DFT-LDA run on PbGe2SeTe2 (space group I4/mmm) finished: directionally averaged hole effective mass (harmonic mean) = 0.201 m0
DFT (PBEsol) run on PbHg2ZnTe4 (space group R3m) (remark: doubtful: the gap is so narrow that the bands may be inverted) finished: directionally averaged hole effective mass (harmonic mean) = 0.155 m0
r2SCAN+D3(BJ) run on C6H6N4O2 (space group P-1), +2% biaxial strain in the (100) plane, other dimensions held (remark: doubtful) finished: directionally averaged hole effective mass (harmonic mean) = 5.047 m0
DFT (PBEsol) run on BaSrSn2Cl12 (space group R-3m) finished: directionally averaged hole effective mass (harmonic mean) = 2.848 m0
r2SCAN meta-GGA run on magnesium pyrovanadate (space group P-1), (001) biaxial strain, ε = +3% (remark: doubtful) finished: directionally averaged hole effective mass (harmonic mean) = 2.442 m0
r2SCAN meta-GGA run on SrAl2P2 (space group P63/mmc) finished: directionally averaged hole effective mass (harmonic mean) = 0.223 m0, polycrystalline shear modulus in the Voigt-Reuss-Hill approximation = 49.48 GPa, Hill-averaged Young's modulus = 120.0 GPa, stiffness matrix element C11 = 138.8 GPa, stiffness matrix element C12 = 36.70 GPa
rVV10 run on C6H6INO (space group P21), 1 GPa finished: directionally averaged hole effective mass (harmonic mean) = 1.382 m0
rev-vdW-DF2 run on Sc3InAlN5 (space group R3m), 4 GPa finished: directionally averaged hole effective mass (harmonic mean) = 0.603 m0
r2SCAN meta-GGA run on Li4Cl2IBr (space group I-4) (remark: doubtful) finished: directionally averaged hole effective mass (harmonic mean) = 2.005 m0
DFT (PBEsol) run on Al7N2P5 (space group I-4m2) finished: directionally averaged hole effective mass (harmonic mean) = 0.375 m0, median photon energy of the optical transitions = 4.960 eV
r2SCAN meta-GGA run on Sr2ZrSnO6 (space group Pmm2) (remark: doubtful) finished: directionally averaged hole effective mass (harmonic mean) = 1.382 m0
HSE06 hybrid DFT run on K4Au2PBi (space group Amm2), +2% axial strain along [100] at fixed cross-section (remark: doubtful) finished: directionally averaged hole effective mass (harmonic mean) = 1.060 m0
r2SCAN meta-GGA run on Ca2NbN3 (space group C2/c), (010) biaxial strain, ε = -3% finished: directionally averaged hole effective mass (harmonic mean) = 1.571 m0, E(ε) − E(0) = 15.57 meV/atom, average in-plane stress (σxx + σyy)/2 (tensile > 0) = -5.074 GPa
DFT-LDA run on SiO2 (space group I-42d), at 6 GPa (remark: doubtful) finished: directionally averaged hole effective mass (harmonic mean) = 5.133 m0
r2SCAN meta-GGA run on Cs3TaSe3Te (space group Cmc21) finished: directionally averaged hole effective mass (harmonic mean) = 1.861 m0
r2SCAN meta-GGA run on zinc oxide (space group P3m1), (0001) biaxial strain, ε = +3.6% finished: directionally averaged hole effective mass (harmonic mean) = 0.547 m0, median photon energy of the optical transitions = 7.505 eV, E(ε) − E(0) = 21.80 meV/atom, average in-plane stress (σxx + σyy)/2 (tensile > 0) = 8.015 GPa; vs observed: unstrained ZnO (wurtzite, P63mc): hole mass 0.59 m_e
PBEsol+D3(BJ) run on germanium disulfide (space group I-42d), (100) biaxial strain, ε = +1% finished: directionally averaged hole effective mass (harmonic mean) = 0.496 m0, E(ε) − E(0) = 0.961 meV/atom, average in-plane stress (σxx + σyy)/2 (tensile > 0) = 0.702 GPa
DFT-LDA run on W2Mo2SSe7 (space group P3m1), +1.5% equibiaxial strain in (0001), other strain components zero (remark: doubtful: the gap is so narrow that the bands may be inverted) finished: directionally averaged hole effective mass (harmonic mean) = 1.088 m0
HSE06+D3 run on C14H8Fe2N6O4S4 (space group P-1) (remark: doubtful) finished: directionally averaged hole effective mass (harmonic mean) = 6.173 m0
HSE06 hybrid DFT run on Na2InGaSe4 (space group Amm2) (remark: doubtful) finished: directionally averaged hole effective mass (harmonic mean) = 1.450 m0
rSCAN run on barium aluminum niobate (space group Fm-3m) finished: directionally averaged hole effective mass (harmonic mean) = 1.198 m0
DFT-LDA run on SbGaO3 (space group Cm) (remark: doubtful) finished: directionally averaged hole effective mass (harmonic mean) = 1.495 m0
r2SCAN meta-GGA run on ThTeF2 (space group Pmmn) (remark: doubtful) finished: directionally averaged hole effective mass (harmonic mean) = 0.464 m0
r2SCAN meta-GGA run on NaAg3HfTe4 (space group P-43m), under uniaxial strain of +1.6% in the [001] direction finished: directionally averaged hole effective mass (harmonic mean) = 0.518 m0, E(ε) − E(0) = 0.710 meV/atom, σ_uniaxial (tensile > 0) = 0.445 GPa